Measurements on CaPt2 (Fd-3m) find a = 7.625 Å (MgCu2 type). C15 CaPt₂ was studied in r2SCAN, where its lattice parameter a equals 7.658 Å.
ordered Ge₀.₅Si₀.₅O₂ in Cmmm, no. 65 was studied in PBEsol, where its lattice parameter a equals 6.053 Å, its unit cell dimension b equals 6.120 Å, its lattice parameter c equals 2.779 Å, its mass density equals 5.313 g/cm^3, its ⟨dNN⟩ equals 1.806 Å and its closest atom–atom distance equals 1.795 Å.
Within PBEsol, CaPbTi₂O₆ in Pmm2, no. 25 is found to have a lattice parameter a of 3.763 Å, a unit cell dimension b of 7.597 Å and a lattice parameter c of 4.394 Å.
Within PBEsol, a Ti_In center in KInTe₂ in I4/mcm, no. 140 (1 out of 8) is found to have a lattice parameter a of 8.540 Å, a lattice parameter c of 7.265 Å, an average distance from the dopant site to its 4 nearest neighbors of 2.679 Å and a volumetric strain based on volume per atom of -0.415 %.
Ni₇Pt in Fm3̄m, no. 225 was studied in PBE, where its lattice parameter a equals 7.183 Å.
Within PBE+D3(BJ), ordered In₀.₃₇₅Ga₀.₆₂₅Se in Cm, no. 8 is found to have a lattice parameter a of 19.69 Å, a unit cell dimension b of 3.868 Å, a lattice parameter c of 13.45 Å, a mass density of 5.224 g/cm^3, a ⟨dNN⟩ of 2.513 Å and an angle between the a and c axes of the conventional cell of 124.7 degrees.
Within PBE, a Mo_Ta center in Li₂TaNbO₆ in R3̄, no. 148 (1 out of 4) is found to have a lattice parameter a of 5.209 Å, a lattice parameter c of 13.80 Å, an average distance from the dopant site to its 6 nearest neighbors of 1.959 Å and a volumetric strain based on volume per atom of -0.374 %.
Within rev-vdW-DF2, SnSb₂S₂Te₂ in R3m, no. 160 is found to have a lattice parameter a of 4.160 Å and a lattice parameter c of 39.26 Å.